## low-density amorphous InGaZnO4 (5.24 g/cm³), O atom (bonded to 2 In and 1 Ga; 3.89 Å from the defect) at interstitial H (charge -1; as a hydroxyl; nearest metals Zn at 2.5 Å, In at 2.7 Å, In at 2.9 Å, Zn at 3.0 Å and In at 3.4 Å)
DFT-r2SCAN results
remark: such values missed their lab check; a learned potential made the glass; the structure isn't a minimum in HSE06; it may ionize in a larger cell; metals trap two of the electrons, and in HSE06 such forms are almost never as stable as charge +1
oxygen-17 quadrupolar coupling C_Q: 6.36 MHz
electric field gradient asymmetry parameter: 0.21